Task: estimate the DFT (r2SCAN) result for Ta2ON2 (space group I4/mmm).
Answer: heat of formation -1.7 eV per atom

Task: estimate the r2SCAN+U result for Co2 F7 La1 (space group P2₁/c, monoclinic).
Answer: heat of formation -3.1 eV per atom

Q: What does r2SCAN+rVV10 give for Bi1 Mn1 Rh1 Se4 (space group Imma, orthorhombic)?
A: The heat of formation is -0.5 eV per atom.

Task: estimate the r2SCAN+rVV10 result for O5 Ti1 W1 (space group P2₁/c, monoclinic).
Answer: heat of formation -2.8 eV per atom

Q: What does r2SCAN+rVV10 give for F2 S1 Sn1 (space group P1̄, triclinic)?
A: The heat of formation is -1.8 eV per atom.

Task: estimate the DFT (r2SCAN) result for Hf4PtSi5 (space group P21/m).
Answer: heat of formation -0.8 eV per atom

Q: What does DFT (r2SCAN) give for K4 O4 Ru1 (space group I4/m, tetragonal)?
A: The heat of formation is -1.3 eV per atom.

Q: What does r2SCAN+U give for Fe7 O12 Ru1 (space group P1, triclinic)?
A: The heat of formation is -1.6 eV per atom.